DFT results

Formula & Case & Functional & Remark & 0 K dissociation energy [eV] \\
\hline
gas-phase dissociation Ni(OH)(dmap)⁺ → Ni(dmap)⁺ + OH & dmap: 1-dimethylamino-2-propoxo & ωB97M-V//ωB97X-D3(BJ) & not checked against measurements & 2.44 \\
the gas-phase dissociation TiCl3(Me-amd)⁺ → TiCl3⁺ + Me-amd & Me-amd: N,N'-dimethylacetamidinato & ωB97M-V//ωB97X-D3(BJ) & not checked against measurements & 4.34 \\
gas-phase dissociation Ni(allyl)(hfac)⁺ (rearranged) → Ni(allyl)⁺ + hfac & hfac: hexafluoroacetylacetonato & ωB97M-V//ωB97X-D3(BJ) & not checked against measurements & 3.31 \\
gas-phase dissociation CrCp(CO)2(NO)⁻ → Cr(CO)2(NO) + Cp⁻ & - & ωB97M-V//ωB97X-D3(BJ) & not checked against measurements; the double hybrid and the other functionals disagree; spin-contaminated & 3.07 \\
gas-phase dissociation SeCl(NHtBu)⁺ → Se(NHtBu)⁺ + Cl & - & ωB97M-V//ωB97X-D3(BJ) & not checked against measurements; the ion is at best metastable & 2.22 \\
the gas-phase dissociation LaCl3(NMe3)⁺ (in loosely held pieces) → LaCl2(NMe3) + Cl⁺ & - & ωB97M-V//ωB97X-D3(BJ) & not checked against measurements & 10.19 \\
gas-phase dissociation CoCp(CO)(CNMe)⁺ → CoCp(CO)⁺ + CNMe & CNMe: methyl isocyanide & ωB97M-V//ωB97X-D3(BJ) & not checked against measurements; the double hybrid and the other functionals disagree; a ground state's spin is unsure & 2.44 \\